DFT results

rev-vdW-DF2//r2SCAN+rVV10 run on fluorinated monoclinic ZrO2(-111), with 18.0 F per nm², reaction Zr(acac)2* + F* + Hacac(g) → Zr(acac)3* + HF(g) at a top Zr atom (originally bonded to 6 F; already out on the surface, 6.4 Å from its lattice site), in a rebuilt form of the surface, 1.33 nm² cell (remark: not checked against measurements; crowded by its periodic images; the surface has many rebuilt forms, and lower ones may exist; the surface is metastable, as it has a lower form) finished: reaction energy of the ligand uptake step = 0.07 eV
RPBE//r2SCAN+rVV10 run on α-AlF3(01-12) at the hexacoordinated surface site, reaction AlCl2* + F* + HCl(g) → AlCl3* + HF(g) at a top Al atom (originally bonded to 6 F), 1.92 nm² cell (remark: not checked against measurements; a state may be metastable) finished: reaction energy of the ligand uptake step = 1.05 eV